Within r²SCAN with semicore states, an O atom (bonded to 2 In, 1 Ga and 1 Zn at 1.96 to 2.37 Å) in amorphous InGaZnO4 (no defects, quench #5) (remark: such values missed their lab check; a learned potential made the glass) is found to have a ¹⁷O C_Q of 2.80 MHz.
The reaction O-H* + Ru(EtCp)(NC4H4) → O-Ru(EtCp)* + pyrrole (Ru(EtCp)(NC4H4) = (ethylcyclopentadienyl)(pyrrolyl)ruthenium) on amorphous HfO2 surface with an OH density of 6.7 nm⁻² (at a gas pressure of 10 Pa, in a 1.19 nm² simulation cell) was studied in transition-state theory on ωB97M-V//r²SCAN+rVV10 (remark: r2SCAN+rVV10 missed its lab check on sticking probabilities; one patch of a glass that a learned potential made), where its log10(r_net / s⁻¹) per site at 150 °C, competing reactions neglected equals -12.3, its log10(r_net / s⁻¹) per site at 250 °C, competing reactions neglected equals -7.0, its log10(r_net / s⁻¹) per site at 350 °C, competing reactions neglected equals -3.7 and its log10(r_net / s⁻¹) per site at 450 °C, competing reactions neglected equals -2.7.
Within r²SCAN on r²SCAN+rVV10 geometries, a C atom (in a molecule with no bond to the surface; bonded to 2 H and 2 C; one of 4 alike) of intact adsorbed HexSH on α-cristobalite SiO2(101) with 4.9 single silanols per nm² (coverage 0.61 per nm²) is found to have a ground-state q_Bader(C) of 0.04 e, a Bader charge on core-ionised C, counting the hole's positive charge of -1.08 e, an increase in the adsorbate's Bader electron population with the core hole (an overestimate of the charge transfer) of 0.04 and a max–min spread in initial-state C 1s chemical shifts among like atoms of 0.43 eV.
Within hybrid DFT (HSE06), interstitial Re in diamond cubic Si [Fd-3m] (in its lowest form at each charge) is found to have a diagonal component of the isotropic elastic dipole tensor, P_11 = P_22 = P_33 (charge state 0, positive for lattice expansion) of 0.1 eV.